DFT results

DFT-r2SCAN run on Zr2Ta2NbNi (C2/m) finished: Ni-site bond length averaged over the 6 nearest neighbours = 2.690 Å